Simulation summary

[PBEsol] β-GaAlO3 (C2/m, No. 12), (1 0 0) facet, slab thickness = 17.9 Å: ionization potential = 7.1 eV